Simulation summary

Task: estimate the HSE06 on r2SCAN geometries result for an O atom (bonded to 3 In and 1 Zn; 2.50 Å from the defect) at interstitial H (charge +1; as a hydroxyl; nearest metals Zn at 2.5 Å, In at 2.5 Å, Zn at 2.7 Å, In at 2.8 Å and Ga at 3.5 Å) in a-InGaZnO (In:Ga:Zn = 3:1:2) (remark: such values missed their lab check; a learned potential made the glass; includes a lasting rearrangement of the glass).
Answer: NQCC C_Q for ¹⁷O 2.13 MHz

Task: estimate the PBEsol ΔSCF on r2SCAN+rVV10 geometries result for a surface O atom (bonded to Ga and In, and to Mg of the adsorbate; 0.1 Å below the adsorbate-free surface's top heavy atom) beside intact adsorbed MgCp2 on bare amorphous InGaZnO₄ substrate (areal coverage of 0.86 per square nanometer) (remark: its lab check passed, but had no case like this; one small patch, and a learned potential made the glass; partly dissociated, with a bond stretched by over 18%; at best metastable, as a reacted form is lower).
Answer: O 1s BE (vs. E_vac of the adsorbate-free surface, one-point calibration to experiment) 536.30 eV and ΔEB(O 1s) relative to the substrate line 0.22 eV

Q: What does r2SCAN+rVV10 give for SOCl₂ adsorbed on the clean NiSi(010) surface, indexed in the Pnma setting with b shortest (coverage 0.89 per nm², reacted: split into SO (on Ni and Si) and 2 × Cl (on Si), 2 S-Cl bonds opened) (remark: not checked against measurements; the thin slab distorts; the surface is metastable, as it has a lower form; other products may be lower)?
A: The reactive adsorption energy relative to the gas-phase molecule (negative = exothermic) is -6.52 eV.

Task: estimate the r2SCAN+rVV10 result for single Nb atom on suspended graphene with a one-ring pore (six C atoms removed) and O substituted at its 6 rim sites (as adsorbed) (remark: this method missed its lab check).
Answer: atom–sheet distance, measured from the sheet's mid-plane 0.00 angstrom